Computed values

PBEsol gives Mg4PtCu (I422, No. 97) a density of states N(E) averaged over approximately E_F ± 0.2 eV of 0.432 states/eV per atom, a polycrystalline shear modulus in the Voigt-Reuss-Hill approximation of 29.68 GPa, an E_VRH of 78.26 GPa, a single-crystal elastic constant C11 of 95.66 GPa, a single-crystal elastic constant C12 of 75.21 GPa and a single-crystal elastic constant C13 of 41.53 GPa. SOGGA gives the (101) surface of AlSb (P42/mnm) (11.3 Å film) (remark: doubtful: it includes the strain energy of another functional's geometry) a surface energy σ of 0.57 J m⁻². HSE06 gives the Sr_Ba defect in ordered BaMg0.5Zn1.5Si2 (P-4m2, No. 115) (1 in 8) a ΔE_sub of 0.04 eV. r2SCAN predicts that the Nb_Zr defect in Zr3Ta2Ge3 (P63/mcm, No. 193) (1 in 12) has a density of states N(E) averaged over approximately E_F ± 0.4 eV of 0.543 states/eV per atom.